Calculated properties

| crystal | symmetry | theory | result |
|---|---|---|---|
| ordered Cd0.5Zn0.5S | Pmc21 | r2SCAN meta-GGA | C44 21.4 GPa; C55 20.1 GPa; C66 21.2 GPa |
| La2Ti2O7 | Cmc21 | r2SCAN meta-GGA | C44 46.7 GPa; C55 120 GPa; C66 75.3 GPa |
| monoclinic Cu2SiS3 | - | r2SCAN meta-GGA | C44 32.7 GPa; C55 30.0 GPa; C66 38.9 GPa; C15 -2.5 GPa; C25 0.7 GPa; C35 1.0 GPa |
| Rb3SmP2S8 | P21 | r²SCAN+rVV10 and r²SCAN | C44 7.0 GPa; C55 14.5 GPa; C66 11.8 GPa; C15 1.5 GPa; C25 0.4 GPa; C35 4.2 GPa |
| GaSb3(PO4)6 | R3 | r2SCAN meta-GGA | C15 -3.1 GPa |
| BaAu2GeSe2S2 | C2 | r²SCAN+rVV10 and r²SCAN | C11 54.1 GPa; C12 29.7 GPa; C13 30.5 GPa; C22 38.7 GPa; C23 32.2 GPa; C33 62.4 GPa |
| Rb4CdV5O15Cl | P4 | r2SCAN meta-GGA | C11 107 GPa; C12 50.0 GPa; C13 25.2 GPa; C33 29.3 GPa; C44 16.0 GPa; C66 29.6 GPa |
| zirconium titanium tin oxide (Zr2TiSnO8) | P2 | r2SCAN meta-GGA | C44 59.7 GPa; C55 104 GPa; C66 87.1 GPa; C15 0.3 GPa; C25 -11.5 GPa; C35 -0.3 GPa |
| MgZn3Se4 | I-42m | r2SCAN meta-GGA | C11 81.9 GPa; C12 50.4 GPa; C13 50.5 GPa; C33 81.9 GPa; C44 35.6 GPa; C66 35.6 GPa |
| Na5WO4N | Cmc21 | r2SCAN meta-GGA | C44 38.9 GPa; C55 28.1 GPa; C66 46.1 GPa |
| CrP2O7 | P21 | r²SCAN+U and HSE06 | C44 84.4 GPa; C55 34.1 GPa; C66 64.1 GPa; C15 -21.0 GPa; C25 -29.8 GPa; C35 -15.7 GPa |
| InGaCrF6 | C2 | r²SCAN+U and HSE06 | C11 63.7 GPa; C12 38.5 GPa; C13 21.3 GPa; C22 68.2 GPa; C23 21.1 GPa; C33 32.8 GPa |